Computed values

EAM (force field) predicts that orthorhombic Co1 Cu1 Ni1(100) in Imm2 (t_film = 6.2 Å) has a surface energy of 2.01 J/m^2. PET-MAD-S 1.6 (machine-learned potential) gives trigonal As1 Ga1 In1 N1(11-20) in P3m1 (t_film = 5.7 Å) a surface energy of 0.71 J/m^2. PET-OMAD-S (machine-learned potential) predicts that monoclinic As5 In6 Sb1(010) in Cm (t_film = 19.6 Å) has a surface energy of 0.53 J/m^2. DFT-PBEsol predicts that monoclinic Al1 As6 Ga1 In4(010) in Cm (t_film = 12.6 Å) has a surface energy of 0.57 J/m^2. PET-MAD-S 1.6 (machine-learned potential) gives CsCl-type YCu(110) (t_film = 12.1 Å) a surface energy of 1.05 J/m^2. DFT-PBE predicts that pyrite-type ZnS2(001) (t_film = 12.0 Å) has a surface energy of 0.18 J/m^2. SevenNet-0 (machine-learned potential) predicts that orthorhombic Ge1 Ni1 Pd1 Si1(110) in Pmm2 (t_film = 9.3 Å) has a surface energy of 0.51 J/m^2. SevenNet-l3i5 (machine-learned potential) gives the (001) surface of Ta3Ge4Si2 in C2 (6.7 Å film) a surface energy of 1.62 J/m^2. DFT-PBEsol predicts that orthorhombic ordered Ta0.5Nb0.5As0.5P0.5(100) in Imm2 (t_film = 6.7 Å) has a surface energy of 2.65 J/m^2. PBE+D3 gives the (010) surface of CaMgF4 in Cmmm (3.6 Å film) a surface energy of 0.82 J/m^2. PET-OMat-S (machine-learned potential) predicts that trigonal Cd1 Mg1 Te3 Zn1(11-20) in P3m1 (t_film = 4.5 Å) has a surface energy of 0.19 J/m^2. DFT-PBE predicts that zinc blende ZnS(110) (t_film = 7.7 Å) has a surface energy of 0.41 J/m^2. In experiments on Ni (Fm-3m), the mean surface energy is 2.28 J/m² (solid-vapor surface). PET-OMat-S (machine-learned potential) predicts that Ni(111) (t_film = 5.9 Å) has a surface energy of 2.06 J/m^2. DFT-PBEsol gives monoclinic Al3 Co1 Ni2(010) in P2_1/m (t_film = 8.0 Å) a surface energy of 1.93 J/m^2. WC gives monoclinic ordered TiSi0.5Ge0.5(100) in C2/m (t_film = 4.4 Å) (remark: doubtful: it includes the strain energy of another functional's geometry) a surface energy of 1.12 J/m^2. Tersoff (force field) gives zinc blende ZnO(110) (t_film = 9.8 Å) a surface energy of 0.65 J/m^2. DFT-PBEsol predicts that cubic ZrN(001) (t_film = 13.7 Å) has a surface energy of 1.60 J/m^2. DFT-PBE gives the (010) surface of MnFe2 in Cmmm (6.0 Å film) (remark: doubtful) a surface energy of 2.52 J/m^2. DFT-PBEsol gives rhombohedral ordered In0.5Al0.5As0.5Sb0.5(11-20) in R3m (t_film = 6.5 Å) a surface energy of 0.62 J/m^2. PET-OMAD-S (machine-learned potential) gives the (11-20) surface of Pb2TeS in R-3m (4.4 Å film) a surface energy of 0.25 J/m^2. DFT (r2SCAN) predicts that the (001) face of ullmannite (NiSbS) (t_film = 6.0 Å) (remark: doubtful: it includes the strain energy of another functional's geometry) has a surface energy of 0.55 J/m^2. DFT-PBEsol gives tetragonal YOF(100) (t_film = 9.5 Å) a surface energy of 1.10 J/m^2. CHGNet 0.3.0 (machine-learned potential) gives the (110) surface of FeCoMnNi in P4mm (6.1 Å film) a surface energy of 1.24 J/m^2. DFT (r2SCAN) predicts that tetragonal Cu1 O1(101) in P4_2/mmc (t_film = 12.8 Å) has a surface energy of 0.81 J/m^2. DFT-PBEsol gives monoclinic Al1 Pb1(100) in C2/m (t_film = 5.3 Å) a surface energy of 0.48 J/m^2. DFT (r2SCAN) predicts that orthorhombic C1 Ge4 Si2 Sn3(100) in Imm2 (t_film = 4.0 Å) (remark: doubtful: it includes the strain energy of another functional's geometry) has a surface energy of 0.64 J/m^2. PW91 gives tetragonal ordered SrHf0.5Zr0.5O3(100) in I4/m (t_film = 11.5 Å) (remark: doubtful: it includes the strain energy of another functional's geometry) a surface energy of 1.23 J/m^2. vdW-DF2 predicts that tetragonal LaNbO4(001) (t_film = 11.5 Å) has a surface energy of 0.87 J/m^2. DFT-PBE predicts that the (100) surface of CrMnB8 in C2/m (5.4 Å film) has a surface energy of 3.82 J/m^2. DFT-PBEsol gives orthorhombic Ga1 Nb1 O4(010) in Cmmm (t_film = 6.7 Å) a surface energy of 0.22 J/m^2. r2SCAN+rVV10 predicts that orthorhombic Hf1 N3 Ti1 Zr1(010) in Imm2 (t_film = 6.7 Å) has a surface energy of 1.81 J/m^2. DFT-PBE gives the (001) surface of Ni3In2Bi2 in C2/m (15.7 Å film) a surface energy of 0.53 J/m^2.